Simulation summary

Q: What does PET-MAD-S 1.6 (machine-learned potential) give for AgAs$_2$AuCa$_2$ [#187] (remark: without LO-TO splitting)?
A: The maximum zone-center phonon frequency (no LO-TO splitting) is 223 cm^-1.

Task: estimate the HSE06 hybrid DFT result for D022 InPd$_3$.
Answer: DOS within ~0.4 eV of E$_F$ 0.293 states/eV per atom

Task: estimate the r2SCAN meta-GGA result for NiBi [Cmcm].
Answer: volume 19 Å³/atom

Q: What does BLYP give for Sb substituting for Mo in TiMoN [P4/nmm] (1 in 8)?
A: The DOS within ~0.4 eV of E$_F$ is 0.576 states/eV per atom.

Task: estimate the SevenNet-l3i5 (machine-learned potential) result for a substitutional As impurity at the Sb site (AsSb) (5-fold site) in a sheet of InSb2S4F (1 out of 8).
Answer: substitution energy E$_{sub}$ 0.2 eV

Task: estimate the r2SCAN+D3(BJ) result for an ultrathin sheet of MoNb$_2$Se$_6$ [#12] (1-layer-thick film).
Answer: DOS within ~0.2 eV of E$_F$ 0.319 states/eV per atom

Task: estimate the SevenNet-l3i5 (machine-learned potential) result for CoGePt [#156].
Answer: G$_H$ 16.11 GPa, Young's modulus E in the Hill approximation 46.84 GPa, single-crystal elastic constant C11 236.1 GPa, single-crystal elastic constant C12 191.9 GPa, single-crystal elastic constant C13 147.2 GPa and single-crystal elastic constant C33 159.0 GPa

Q: What does HSE06 hybrid DFT give for Ge$_2$Se$_2$SnTe [#36]?
A: The unit-cell parameter a is 17.80 Å, the b lattice parameter is 6.260 Å, the unit-cell parameter c is 6.160 Å, the calculated density is 5.319 g/cm^3, the average distance from each atom to its closest neighbor is 2.675 Å and the minimum atomic pair distance r$_{min}$ is 2.525 Å.

Q: What does HSE06 hybrid DFT give for Co$_4$IrRh$_2$ [#44] (remark: doubtful: it includes the strain energy of another functional's geometry)?
A: The ΔE$_{mix}$ vs. Imm2 Ir$_3$Co$_4$ and Imm2 Rh$_3$Co$_4$ is 10.02 meV per atom.

Task: estimate the HSE06 hybrid DFT result for the (001) facet of La$_2$N$_4$W [#70] (t$_{film}$ = 13.1 Å).
Answer: ionization energy 5.6 eV

Q: What does optB88-vdW give for Sr substituting for Ba in BaLaTe2 [R3m] (1 in 7) (remark: doubtful: it includes the strain energy of another functional's geometry)?
A: The substitution energy E$_{sub}$ is 0.2 eV.

Q: What does r2SCAN meta-GGA give for substitutional gold on the magnesium site in H$_6$Mg$_2$Sr [#162] (on 1 of 6 sublattice sites)?
A: The substitution energy E$_{sub}$ is 2.4 eV.

Task: estimate the HSE06 hybrid DFT result for a neutral missing arsenic atom in AsBeHSr [#156] (supercell size: 36 atoms).
Answer: calculated maximum bandgap in the neighbourhood of the Fermi energy 1.082 eV and calculated energy gap between occupied and unoccupied states 0.000 eV

Q: What does r2SCAN meta-GGA give for the (110) surface of ZrTa2Nb3 [P4/mmm] (9.3 Å film)?
A: The average distance from each atom to its closest neighbor is 2.753 Å, the vertical distance between the film's topmost and bottommost nuclei is 7.200 Å and the minimum atomic pair distance r$_{min}$ is 2.696 Å.

Q: What does MVS give for the (11-20) facet of Pt$_2$RhRu$_3$ [#156] (t$_{film}$ = 8.1 Å)?
A: The calculated E$_g$ is 0.0 eV.

Task: estimate the GGA-PBEsol result for the (100) facet of SiTbTi [#129] (t$_{film}$ = 4.0 Å).
Answer: average distance from each atom to its closest neighbor 2.645 Å, vertical distance between the film's topmost and bottommost nuclei 2.248 Å and minimum atomic pair distance r$_{min}$ 2.564 Å

Q: What does r2SCAN meta-GGA give for the (010) facet of Ba$_2$In$_4$IrPd [#38] (t$_{film}$ = 9.0 Å)?
A: The DOS within ~0.2 eV of E$_F$ is 0.494 states/eV per atom.

Task: estimate the r2SCAN50 result for Ga$_3$In$_4$N$_7$ [#119].
Answer: calculated maximum bandgap in the neighbourhood of the Fermi energy 4.071 eV and calculated energy gap between occupied and unoccupied states 4.071 eV

Task: estimate the HSE12 result for the (100) facet of O$_3$Sr [#41] (t$_{film}$ = 14.7 Å).
Answer: calculated smallest direct gap 5.067 eV

Task: estimate the DFT-LDA result for the (100) facet of Cu$_2$MnNi [#139] (t$_{film}$ = 7.0 Å).
Answer: DOS within ~0.2 eV of E$_F$ 0.681 states/eV per atom, spin polarization around the Fermi energy -30.86 % and largest on-site spin moment 3.633 μ_B

Q: What does GGA-PBEsol give for the (110) facet of BCa$_3$Ir$_2$ [#15] (t$_{film}$ = 12.2 Å)?
A: The surface formation energy is 1.0 J/m^2.

Task: estimate the r2SCAN-L result for Ga$_4$In$_2$SSe$_2$Te$_3$ [#8].
Answer: calculated E$_g$ 1.4 eV

Q: What does r2SCAN meta-GGA give for substitutional arsenic on the germanium site in GeSi$_{11}$ [#146] (on 1 of 4 sublattice sites)?
A: The unit-cell parameter a is 6.665 Å, the unit-cell parameter c is 19.01 Å, the ⟨d$_{NN}$⟩ (dopant site, 4-fold coordination) is 2.429 Å and the change in average atomic volume is -0.117 %.

Q: What does r2SCAN meta-GGA give for the (100) facet of CrV$_7$ [#139] (t$_{film}$ = 6.2 Å)?
A: The average distance from each atom to its closest neighbor is 2.495 Å, the vertical distance between the film's topmost and bottommost nuclei is 4.135 Å and the minimum atomic pair distance r$_{min}$ is 2.449 Å.

Q: What does GGA-PBEsol give for SiTa$_3$V$_2$ [#65]?
A: The heat of formation is -0.2 eV per atom.

Task: estimate the GGA-PBEsol result for the (110) facet of Co$_2$CuTi$_3$ [#123] (t$_{film}$ = 6.3 Å).
Answer: magnetic moment per atom 0.0 μ_B/atom

Task: estimate the r2SCAN meta-GGA result for MnRe5Cd2Ge4 [Cmmm] (remark: not the ground state).
Answer: DOS within ~0.4 eV of E$_F$ 0.541 states/eV per atom, spin polarization around the Fermi energy -12.72 %, G$_H$ 83.46 GPa, Young's modulus E in the Hill approximation 214.4 GPa, largest on-site spin moment 3.696 μ_B and Poisson's ratio (Hill) 0.285

Q: What does HSE06 hybrid DFT give for the (11-20) surface of SrCuBi [P63/mmc] (9.2 Å film)?
A: The ionization energy is 3.9 eV.

Task: estimate the GGA-PBEsol result for the (100) facet of AgFPbSe [#129] (t$_{film}$ = 12.3 Å).
Answer: ionization energy 4.7 eV

Q: What does PET-OMat-S (machine-learned potential) give for a neutral missing magnesium atom in Mg$_2$PdSr [#63] (32-atom simulation cell, with respect to the elemental phases)?
A: The formation energy E$_f$ is 1.1 eV.

Q: What does GGA-PBEsol give for a (010) film of CrIrNi (about 8 Å thick (on the ordered crystal's own axes), with W for the outermost Cr)?
A: The average distance from each atom to its closest neighbor is 2.517 Å, the thickness excluding van der Waals radii is 6.310 Å and the substituent–host NN distance in the slab is 2.554 Å.

Q: What does HISS give for ordered Ba$_{0.125}$Ca$_{0.375}$Sr$_{0.5}$Cd [#160] (remark: doubtful)?
A: The DOS within ~0.4 eV of E$_F$ is 0.651 states/eV per atom.